Simulation summary

We ran r²SCAN on monoclinic CuF2 in P21/c and found that its average electron effective mass is 5.40 mₑ.
When Fe2Ti3P6O24Te in P1 is calculated with r2SCAN+U, the number of 2p electrons per oxygen atom in filled states is 5.0, the centroid of the occupied O 2p PDOS (E_VBM = 0) is -5.48 eV, the number of 5s electrons per tellurium atom in filled states is 1.7, the centroid of the occupied Te 5s PDOS (E_VBM = 0) is -10.75 eV, the number of 5p electrons per tellurium atom in filled states is 1.7 and the centroid of the occupied Te 5p PDOS (E_VBM = 0) is -8.21 eV.
We ran r2SCAN+U+rVV10 on CoAl2Cl8 in C2/c and found that its magnetization M is 0.00 Bohr magnetons per atom.
We ran r²SCAN on Mg3RuZn8 in P3m1 and found that its mean atomic volume is 14.9 Å3/atom.
We ran r2SCAN+rVV10 on NaI2 in C2/c and found that its V_zz(Na) is 0.51 ×10²¹ V/m², its Na quadrupolar asymmetry parameter η_Q is 0.03, its modulus of the sodium nuclear quadrupole coupling e²Qq/h is 1.29 MHz, its maximum sodium nuclear quadrupole resonance (NQR) frequency is 0.647 MHz, its V_zz(I) is 65.8 ×10²¹ V/m² and its I quadrupolar asymmetry parameter η_Q is 0.05.
We ran r²SCAN on CaPdIn6 in P4/mmm and found that its density of states at the Fermi level is 0.32 per eV per atom.
When MgGaSn4 in P21/c is calculated with r²SCAN, the density of states at the Fermi level with spin-orbit coupling is 0.43 per eV per atom.
We ran r²SCAN on Sc2Ir5Si3 in Cmc21 and found that its density of states at the Fermi level with spin-orbit coupling is 0.22 per eV per atom and its cohesive energy including spin-orbit coupling is 6.34 eV atom⁻¹.
We ran r²SCAN on Sr2ZnPtO6 in I4/m and found that its ρλ figure of merit along the worst transport axis is 38.4 ×10⁻¹⁶ Ω m² and its degree of spin polarization of the current is -100 %.
We ran r²SCAN on Ir2ZrIn in Pmmm and found that its free-carrier plasma energy without interband screening is 5.08 eV, its minimum unscreened plasma energy over polarizations is 2.33 eV, its lowest plasmon energy is 14.42 eV, its solar-weighted absorptance of an optically thick sample is 46 %, its luminous transmittance of a 10 nm thick film is 20 % and its hyperbolic window width is 0.68 eV.
We ran r2SCAN+rVV10 shifted to the HSE06 gap on CuZnBr3 in C2/m and found that its direct absorption onset at α = 1 μm⁻¹ is 3.24 eV, its calculated optical absorption onset relative to E_g is 0.31 eV, its direct absorption onset at α = 10 μm⁻¹ is 4.87 eV, its α_direct at λ = 589 nm is 0.00 per μm and its ideal solar cell efficiency for a 0.5 μm thick absorber with direct absorption only is 2.4 %.
When C15H15N5O2 in P-1 is calculated with r2SCAN+rVV10, the splitting of the top two valence bands is 0.01 eV.